Calculated properties

Formula; Space group; Functional; Result
cadmium zinc oxide CdZn2O3; Cc, no. 9; r2SCANh; net magnetization 0.00 μB/atom
Li2BeGeS4; I-42m, no. 121; r2SCAN meta-GGA; "volumetric mass density 2.56 g/cm³; energy above the convex hull of competing phases 43 meV/atom; cohesive energy E_c 3.88 eV/atom"
calcium monoaluminate; C2, no. 5; a fit to the RPA's screening (on r2SCAN's bands); range-separation parameter 1.37 Å⁻¹
calcite-type scandium orthoborate; R-3c, no. 167; SCAN; net magnetization 0.00 μB/atom
thallium mercury tin selenide Tl2HgSnSe4; I-42m, no. 121; r2SCAN+rVV10; atomic volume 27.9 Å^3/atom
scandium vanadium oxide ScV3O9; C2/c, no. 15; r2SCAN meta-GGA; "volumetric mass density 2.66 g/cm³; energy above the convex hull of competing phases -3 meV/atom; cohesive energy E_c 6.14 eV/atom"
HfP2S6; Fdd2; HSE06 hybrid DFT; theoretical E_gap 3.34 eV
Ag2I3Br; P2_1/m, no. 11; r2SCAN+rVV10; theoretical E_gap 0.64 eV